Computed values

## Ba2SrV2O8 (space group R-3m)
r2SCAN results
remark: doubtful: the cell and its end members may not have kept one structure
Ba3V2O8–Sr3V2O8 mixing energy (R-3m endmembers as reference): 16.03 meV per atom